WC gives AlInP2 [P-4m2] (remark: doubtful: it includes the strain energy of another functional's geometry) an energy of mixing from AlP and InP in the F-43m structure of 9.988 meV/atom.